compound	space group	system	measured	functional	formation energy from the elements [eV/atom]
lithium palladium aluminum fluoride (LiPdAlF6)	P-31c, no. 163	-	-	r²SCAN	-2.90
sodium europium titanium oxide (NaEuTi2O6)	R3, no. 146	-	-	r²SCAN	-3.11
sodium thallium bismuth fluoride (NaTl2BiF6)	R-3, no. 148	-	-	r²SCAN+rVV10	-2.40
C14 Laves phase TiCr2	-	-	-	r²SCAN	0.10
BeB2S4	P42/m	-	-	r²SCAN	-0.56
Fe3F8	P-1	-	-	r²SCAN+U	-2.56
silver calcium fluoride (Ag3Ca2F13)	P-1, no. 2	spin polarisation off	-	r²SCAN	-2.18
cesium gold arsenide (Cs3Au3As2)	R-3m, no. 166	-	-	GGA-PBE	-0.52
intermetallic Y4CuSn3	I-42m, no. 121	-	-	r²SCAN	-0.54
barium lanthanum niobium oxide (Ba2LaNbO6)	C2/m, no. 12	-	-	GGA-PBEsol	-3.10
chromium ruthenium oxide (CrRuO4)	Cmmm, no. 65	-	-	r²SCAN+U	-1.70
CsBa2Ta3O10	P4/mmm	-	-	HSE	-2.99
diiron nickel tetraoxide (NiFe2O4)	R3m, no. 160	-	NiFe2O4 (trevorite, Fd-3m): formation enthalpy = -258.1 kcal/mol, or -1.599 eV/atom	r²SCAN	-1.50
titanium mercury boride (TiHgB)	P-3m1, no. 164	-	-	r²SCAN	-0.58
intermetallic Y2Fe6Co9Al2	R-3m, no. 166	-	-	r²SCAN	-0.15
V2O2(OH)3	Cm, no. 8	-	-	r²SCAN	-1.94